DFT results

crystal & space group & case & functional & remark & result \\
\hline
disordered RuO2 layer on Ru(0001), with 3.8 OH per nm² (a model of ruthenium's native oxide) & - & butanethiol adsorbed, 1.57 nm² cell & transition-state theory on r²SCAN+rVV10 & not checked against measurements; one patch of a glass that a learned potential made & k$_{B}$ T² d ln k$_{des}$/dT for molecular desorption at 250 °C 1.64 eV; log₁₀ of the Arrhenius prefactor for desorption of the intact molecule, in s⁻¹, at 250 °C 18.8; 150 °C rate constant for desorption as the intact molecule, as log10(k/s⁻¹) -0.8; 250 °C rate constant for desorption as the intact molecule, as log10(k/s⁻¹) 3.0; 350 °C rate constant for desorption as the intact molecule, as log10(k/s⁻¹) 5.5; 450 °C rate constant for desorption as the intact molecule, as log10(k/s⁻¹) 7.3 \\
non-crystalline In–Ga–Zn oxide with [In]:[Ga]:[Zn] = 3:2:1 & - & Ga atom (bonded to 4 O at 1.80 to 1.91 Å), defect-free quenched configuration #2 & HSE06 on r²SCAN geometries & such values missed their lab check; a learned potential made the glass & gallium-71 quadrupolar coupling C_Q -21.8 MHz \\
zinc-blende gallium monoarsenide & No. 216 & point defect Ca$_\text{Ga}$ & DD-RSH-CAM & a lower state may be missing; this method missed its lab check & q$_{min}$ (lowest stable charge state) -1 e \\
N at the metal/ceramic-type coincidence boundary joining Ir(111) to the Si-terminated (111) face of 3C-SiC & - & area per solute 0.77 nm², supercell with 4:3 surface cells, rotation angle 30°, in-plane strains in SiC of 1.9% and 1.9% & DFT-r2SCAN & not checked against measurements; an idealized interface, with no sites tried inside the SiC & segregation energy at the most stable site, relative to an interstitial site in bulk Ir (negative = favorable segregation) -1.79 eV \\
dissociative electron attachment to gas-phase GaClBr yielding GaBr⁻ + Cl & - & - & r²SCAN-D4//ωB97X-D3(BJ) & not checked against measurements & thermodynamic threshold (T = 0 K) 1.86 eV \\
B11 ZrAg & - & r2SCAN-relaxed structure & r²SCAN + Boltzmann transport with a constant mean free path & this method missed its lab check & apparent carrier concentration from the magnitude of the mean Hall coefficient at 295 K 6.67 ×10²² cm⁻³; Hall mobility per nanometre of carrier mean free path (T = 295 K) 0.702 cm² V⁻¹ s⁻¹ \\
Mo(NtBu)2(NMe2)2 adsorbed on hydroxylated monoclinic HfO2(-111), with 2.3 terminal OH and 2.3 bridging OH per nm² & - & coverage 0.57 per nm², intact & rev-vdW-DF2//r²SCAN+rVV10 & not checked against measurements & electronic adsorption energy ΔE$_{ads}$, exothermic negative -1.44 eV \\
extra Li atom in amorphous sp²-bonded BN & - & defect charge +1, ensemble average over cells & HSE06 on r²SCAN geometries & not checked against measurements; the glass is a bond-switching model & migration barrier over 10 Å from the lowest-energy site 1.48 eV \\
dried amorphous SiO2, with strained, exposed Si and 1.4 free OH per nm² & - & C atom (bonded to H, C and N; one of 2 alike) of intact adsorbed 1,3-dimethylimidazol-2-ylidene, coverage 0.69 per nm² & r²SCAN ΔSCF on r²SCAN+rVV10 geometries & not checked against measurements; one small patch, and a learned potential made the glass; the surface is metastable, as it has a lower form & core-level C 1s binding-energy shift (relative to C bonded to H, C and N in gaseous IMe) 1.47 eV; initial-state part of the C 1s shift (relative to C bonded to H, C and N in gaseous IMe) 2.11 eV; final-state (screening) part of the C 1s shift (relative to C bonded to H, C and N in gaseous IMe) -0.64 eV \\
hexagonal La2O3 & P-3m1 & Bi on La's site, in its lowest form at each charge & DFT-HSE06 & not checked against measurements & relaxation volume of the defect with charge +2, electron chemical potential at the VBM 5.0 Å3; relaxation volume of the defect with charge +2, electron chemical potential at the CBM 6.7 Å3; strain derivative of the defect formation energy, dE_f/dε, for biaxial tension in the (001) plane, q = +2, E$_{F}$ at the VBM 106 meV/%; dE_f/dε for uniaxial stress ∥ [100] (ε > 0 in tension, q = +2, E$_{F}$ = E$_{VBM}$, min. over orientations) 14 meV/%; maximum strain derivative of the defect formation energy over orientations, uniaxial tension along [100], charge state +2, Fermi level at the VBM 20 meV/% \\
gaseous CoI(CO)3 & - & name: tricarbonyliodocobalt & binary-encounter-Bethe (BEB) theory on Hartree-Fock orbitals with an ωB97M-V threshold & not checked against measurements; its ionization threshold is unsure; Hartree-Fock's electronic state may differ from DFT's; a ground state's spin is unsure & electron-impact total ionization cross section (TICS) at 10 eV 0.415 Å²; electron-impact total ionization cross section (TICS) at 12 eV 1.66 Å²; electron-impact total ionization cross section (TICS) at 15 eV 3.39 Å²; electron-impact total ionization cross section (TICS) at 20 eV 5.80 Å²; electron-impact total ionization cross section (TICS) at 30 eV 10.1 Å²; electron-impact total ionization cross section (TICS) at 50 eV 13.8 Å² \\
second intermediate in the aqueous cleavage of the Si-O bond of SiF3-OPO(OH)2 (a cluster model of phosphosilicate glass) by F⁻ & - & 3 further explicit waters, etchant at 1 mol/L, associative path; at this point: adduct & ωB97M-V/SMD//B3LYP-D4 & - & Wiberg bond order (WBO) of the silicon–oxygen bond to the leaving group 0.61; intrinsic atomic orbital partial charge on the central silicon atom 2.02 e; IAO atomic charge on the departing O atom -0.98 e \\
fluorine-functionalized amorphous Al$_{2}$O$_{3}$ at a coverage of 7.2 F/nm² & - & reaction F* + HfCl4 → Cl* + HfFCl3, surface cell area 1.11 nm² & rev-vdW-DF2//r²SCAN+rVV10 & r2SCAN+rVV10 missed its lab check on barriers; a higher saddle may lie on the way; a lower path may exist; includes a rearrangement of the surface; one patch of a glass that a learned potential made; other bonds change too; the saddle may be that of another motion; the slab has a lower form & reaction barrier from the adsorbed state 0.62 eV \\
F at the Σ5 (001) twist GB in fcc Rh & - & one solute per 0.72 nm² of boundary area & DFT-PBEsol & only its sign in r2SCAN was checked against measurements & Rice-Wang embrittlement energy per solute atom, signed negative for embrittlers and positive for cohesion enhancers, solute not redistributed after cleavage -2.18 eV \\
the gas-phase dissociation MoOCl3⁺ → MoCl3⁺ + O & - & - & ωB97M-V//ωB97X-D3(BJ) & not checked against measurements & dissociation energy at 0 K 6.07 eV \\
reaction Ti(CH3)2Cp2* → Ti(cyclo[CCHCHCHCH])(CH3)2(Cp)* + H* on Al-terminated Al3Ti(110) & - & - & r²SCAN+rVV10//rev-vdW-DF2 & this method puts whole depositions too far uphill & reaction energy with each species adsorbed separately 0.03 eV \\